Calculated properties

According to GGA-PBEsol, CdZnSSe in P3m1 has a formation energy of -0.62 eV/atom. At the WC level, nickel shows a magnetic moment per atom of 0.65 μ_B/atom. When it is measured, the saturation moment per atom is 0.6 μB (bulk). At the DFT-LDA level, TiSiO4 in P-6m2 (+1% uniaxial strain along [11-20]) shows an atomic volume of 20.3 A^3/atom. At the PET-OMAD-S (machine-learned potential) level, BST50 in P4/mmm (-1.2% equibiaxial strain in (100)) shows an atomic volume of 12.0 A^3/atom.